Simulation summary

At the optB88-vdW//rev-vdW-DF2 level, CH$_3$C(O)CHC(O)O(a) → CH$_3$C(O)CHCO(a) + O(a) on the Cu(111) facet (remark: not checked against measurements) shows a reaction energy at infinite separation of the adsorbed species of 0.86 eV. At the DFT (r2SCAN) level, a Zn atom (bonded to 4 O; 3.59 Å from the defect) at an O vacancy (charge +2; the missing O was bonded to 2 In and 1 Zn; nearest metals In at 2.3 Å, Zn at 2.3 Å, In at 2.7 Å, Zn at 2.8 Å and Zn at 2.9 Å) in a-InZnO (In:Zn = 1:3) (remark: such values missed their lab check; a learned potential made the glass) shows a ⁶⁷Zn quadrupolar coupling constant C_Q of -15.0 MHz and a η$_Q$ of 0.49.